{"formula": "RbCdYBr5Cl", "sg": "P1", "xc": "HSE06", "computed VBM–CBM gap [eV]": 4.66}
{"formula": "Ca4Mg2SbAsBi2", "sg": "Cm", "xc": "r²SCAN", "direction-averaged hole mass m_h (harmonic mean) [m₀]": 0.228}
{"formula": "tetragonal Cd₂PAt", "sg": "I4̄2d", "xc": "r²SCAN", "remark": "doubtful", "ε_s": 12.9}
{"formula": "hexagonal LiVTe₂", "sg": "P6₃/mmc", "case": "-1% biaxial strain in the (0001) plane", "xc": "HSE06", "computed minimum direct band gap [eV]": 0.719, "strain energy per atom [meV atom⁻¹]": 1.768, "avg. in-plane stress (+ = tension) [GPa]": -1.345}
{"formula": "tetragonal magnesium indium selenide", "sg": "I4̄", "xc": "PBEsol", "computed VBM–CBM gap [eV]": 1.28}
{"formula": "Mn2Ge2STe3", "sg": "R3m", "xc": "PBEsol", "remark": "not the ground state", "magnetic moment per atom [μB per atom]": 1.19}
{"formula": "TiSi2S6", "sg": "P-31m", "xc": "vdW-DF2", "C33 [GPa]": 132.3, "C44 [GPa]": 53.29, "VRH Poisson's ratio": 0.256, "polycrystalline P-wave velocity [km s⁻¹]": 7.208, "isotropic aggregate V_S [km s⁻¹]": 4.126, "Debye temperature Θ_D from the average sound velocity [K]": 511.5}
{"formula": "triclinic Zr₂S₄Br₃Cl", "sg": "P1", "xc": "LDA", "formation energy per atom [eV/atom]": -1.64}
{"formula": "rhombohedral SnZn₄Se₂Te₃", "sg": "R3m", "xc": "LDA", "remark": "doubtful: it includes the strain energy of another functional's geometry", "formation energy per atom [eV/atom]": -0.17}
{"formula": "orthorhombic Pb₂Ge₃", "sg": "Imma", "xc": "PBEsol", "density of states within about 0.2 eV of the Fermi energy [states/eV per atom]": 0.209, "Voigt–Reuss–Hill shear modulus [GPa]": 18.76, "polycrystalline Young's modulus (Hill) [GPa]": 49.39, "VRH Poisson's ratio": 0.316, "polycrystalline P-wave velocity [km s⁻¹]": 3.144, "isotropic aggregate V_S [km s⁻¹]": 1.630}
{"formula": "trigonal FrRbAg₂Te₂", "sg": "P3̄m1", "case": "+2.25% shear strain between [11-20] and [1-100]", "xc": "HSE06", "mean nearest-neighbor separation [Å]": 3.159, "shortest Rb–X distance (X in the first shell) [Å]": 3.783, "longest Rb–neighbour distance in the first coordination sphere [Å]": 3.851}
{"formula": "tetragonal K₃AuI₂", "sg": "I4/mmm", "xc": "HSE06", "formation energy per atom [eV/atom]": -1.18}
{"formula": "trigonal HgMg₃Se₃Te", "sg": "P3m1", "case": "-2.4% biaxial strain in the (11-20) plane", "xc": "HSE06", "volume per atom [Å³ per atom]": 28.0}
{"formula": "trigonal Zn₃Pb₃Se₅Te", "sg": "P3m1", "xc": "r2SCAN+SOC", "direction-averaged hole mass m_h (harmonic mean) [m₀]": 0.426}
{"formula": "orthorhombic Pb₃GeS₄", "sg": "Amm2", "case": "on the lattice of Pb3SnS4", "xc": "PBEsol", "lowest ω_opt(Γ) (< 0 if imaginary) [1/cm]": -104.6}
{"formula": "rhombohedral graphite (C)", "sg": "R-3m", "xc": "LDA", "remark": "without LO-TO splitting", "ω_max(Γ) [1/cm]": 1592, "experimental value": "C (diamond, Fd-3m): highest zone-centre phonon 1332 cm⁻¹ (single crystal, T2g, Raman)"}
{"formula": "BaPdSnSi2", "sg": "I4mm", "case": "+1.5% shear strain between [001] and [110]", "xc": "LAK", "density of states within about 0.2 eV of the Fermi energy [states/eV per atom]": 0.347}
{"formula": "cubic LaRu", "sg": "Pm3̄m", "xc": "HSE06", "density of states within about 0.2 eV of the Fermi energy [states/eV per atom]": 0.535, "Voigt–Reuss–Hill shear modulus [GPa]": 32.71, "polycrystalline Young's modulus (Hill) [GPa]": 88.33, "C11 [GPa]": 165.5, "C12 [GPa]": 64.50, "C44 [GPa]": 24.29}
{"formula": "trigonal K₂SnH₆", "sg": "P3̄m1", "xc": "MACE-MPA-0 (machine-learned potential)", "volume per atom [Å³ per atom]": 15.3}
{"formula": "orthorhombic Ag₂CuIn", "sg": "Pmm2", "xc": "r²SCAN", "remark": "doubtful: it relaxed to a cell whose proportions differ from the given one's by over 8%", "volume per atom [Å³ per atom]": 17.0}
{"formula": "L12 TiRh₃", "case": "-1.5% uniaxial strain along [001]", "xc": "PET-OMAD-S (machine-learned potential)", "strain energy per atom [meV atom⁻¹]": 2.275, "tension-positive uniaxial stress [GPa]": -3.497}
{"formula": "hexagonal NbZn₂", "sg": "P6/mmm", "xc": "HSE06", "remark": "without LO-TO splitting", "ω_max(Γ) [1/cm]": 259}
{"formula": "tetragonal Ag₅InSb", "sg": "P4/mmm", "xc": "PET-OMat-S (machine-learned potential)", "remark": "without LO-TO splitting", "ω_max(Γ) [1/cm]": 134}
{"formula": "trigonal GaAl₂P₃", "sg": "P3m1", "case": "at 1 GPa", "xc": "PBEsol", "remark": "without LO-TO splitting", "ω_max(Γ) [1/cm]": 447}